r2SCAN on HSE06 geometries gives a substitutional zinc dopant paired with copper in an interstitial position in diamond cubic Si (charge +1, spin 1, about C3v symmetry, nucleus: Si with 4 Si at 2.35 Å, 3.83 Å from the atom with the most spin, mean of 3 alike) (remark: the ground state is unsure; probably depends on the cell's size) a net spin on the atom (in its Voronoi cell) of 0.030 electrons.